Q: What does r²SCAN give for tetragonal Fe2MnMgC (space group P4/mmm, tetragonal)?
A: The formation enthalpy is 0.1 eV/atom.